{"formula": "SrPd4Al8", "sg": "C2/m", "case": "Au-for-Pd substitution (Au_Pd), 1 in 8", "xc": "HSE06", "density of states within about 0.4 eV of the Fermi level [states/eV per atom]": 0.221}
{"formula": "Sc4ZrTi3Co8", "sg": "Pm-3m", "xc": "PBEsol", "remark": "doubtful", "density of states within about 0.4 eV of the Fermi level [states/eV per atom]": 0.864, "spin polarisation near the Fermi level [%]": 4.05, "largest spin moment on one atom [μB]": 0.392}
{"formula": "LaMnRuC2", "sg": "I-4m2", "xc": "PBEsol", "density of states within about 0.4 eV of the Fermi level [states/eV per atom]": 0.684, "spin polarisation near the Fermi level [%]": -24.76, "largest spin moment on one atom [μB]": 1.145}
{"formula": "RuAuZn2", "sg": "P4/mmm", "xc": "optB88-vdW", "density of states within about 0.4 eV of the Fermi level [states/eV per atom]": 0.414}
{"formula": "Hf5Ru6Sn", "sg": "Immm", "case": "Sc-for-Hf substitution (Sc_Hf) (site 2 of 3), 5% Sc", "xc": "PBEsol", "density of states within about 0.4 eV of the Fermi level [states/eV per atom]": 0.186}
{"formula": "YbPdBi", "sg": "F-43m", "case": "neutral Yb interstitial (Yb_i), 24-atom cell", "xc": "PBEsol", "remark": "doubtful", "density of states within about 0.4 eV of the Fermi level [states/eV per atom]": 5.658}
{"formula": "LaScSn6", "sg": "P4/mmm", "xc": "HSE06", "density of states within about 0.4 eV of the Fermi level [states/eV per atom]": 0.457}
{"formula": "YbNi2Ge2", "sg": "I4/mmm", "xc": "r2SCAN+rVV10", "remark": "doubtful: the average over energy may be far from the value at the Fermi level itself, and can even change the other way", "density of states within about 0.4 eV of the Fermi level [states/eV per atom]": 2.564}
{"formula": "Sc2IrO6", "sg": "P42/mnm", "case": "Sr-for-Sc substitution (Sr_Sc), 1 in 8", "xc": "vdW-DF-cx", "density of states within about 0.4 eV of the Fermi level [states/eV per atom]": 0.606}
{"formula": "Hf3Co2Zn3", "sg": "P31m", "xc": "MS1", "density of states within about 0.4 eV of the Fermi level [states/eV per atom]": 0.646}
{"formula": "Ti3Ir4In", "sg": "P4/mmm", "case": "neutral Ti vacancy (site 2 of 3), 32-atom cell", "xc": "HSE06", "density of states within about 0.4 eV of the Fermi level [states/eV per atom]": 0.317}
{"formula": "HfPd6Ag", "sg": "P4/mmm", "xc": "OFR2", "density of states within about 0.4 eV of the Fermi level [states/eV per atom]": 0.785}
{"formula": "Ca2Ga7Ge", "sg": "P-4m2", "case": "neutral Ga interstitial (Ga_i), 30-atom cell", "xc": "mBEEF", "density of states within about 0.4 eV of the Fermi level [states/eV per atom]": 0.319}
{"formula": "IrNiGe2Si2", "sg": "R-3m", "case": "As-for-Ge substitution (As_Ge), 1 in 8", "xc": "LDA", "density of states within about 0.4 eV of the Fermi level [states/eV per atom]": 0.313}
{"formula": "Fe2Pd6Au", "sg": "Fmmm", "case": "neutral Pd vacancy (next to 2 Au, 2 Fe and 8 Pd), 27-atom cell", "xc": "r2SCAN+rVV10", "density of states within about 0.4 eV of the Fermi level [states/eV per atom]": 0.630, "spin polarisation near the Fermi level [%]": -52.80, "net spin moment of the cell [μB]": 25.48, "largest spin moment on one atom [μB]": 3.511}
{"formula": "Ta2NbWS8", "sg": "Pmm2", "case": "Br-for-S substitution (Br_S) (site 4 of 4), 1 in 32", "xc": "r2SCAN+D3(BJ)", "density of states within about 0.4 eV of the Fermi level [states/eV per atom]": 0.459}
{"formula": "Mg3Ag12Al", "sg": "P4/mmm", "case": "neutral Ag vacancy (V_Ag) (site 4 of 5), 32-atom cell", "xc": "HSE06", "density of states within about 0.4 eV of the Fermi level [states/eV per atom]": 0.259}
{"formula": "Ni9Ge2As", "sg": "P4/mmm", "xc": "LDA", "density of states within about 0.4 eV of the Fermi level [states/eV per atom]": 0.638}
{"formula": "Ti3Mo2Al", "sg": "P4/mmm", "xc": "r2SCAN+rVV10", "density of states within about 0.4 eV of the Fermi level [states/eV per atom]": 0.967}
{"formula": "Zr2MnCu", "sg": "P4/mmm", "case": "Re substituting for Mn, 1 in 8", "xc": "PBEsol", "density of states within about 0.4 eV of the Fermi level [states/eV per atom]": 0.896}
{"formula": "Rh6BSn4", "sg": "P63/mmc", "xc": "MS-B86bl", "density of states within about 0.4 eV of the Fermi level [states/eV per atom]": 0.260}
{"formula": "MoIr6Rh", "sg": "P-6m2", "case": "neutral B in an interstitial position (B_i), 24-atom cell", "xc": "PBEsol", "density of states within about 0.4 eV of the Fermi level [states/eV per atom]": 0.957}
{"formula": "Ba2MgAu3Zn4", "sg": "P-4m2", "xc": "r2SCAN", "density of states within about 0.4 eV of the Fermi level [states/eV per atom]": 0.494}
{"formula": "SrMgPd2Ga", "sg": "I-4m2", "case": "neutral antisite Pd on the Ga sublattice (Pd_Ga), 25-atom cell", "xc": "HSE06", "density of states within about 0.4 eV of the Fermi level [states/eV per atom]": 0.351}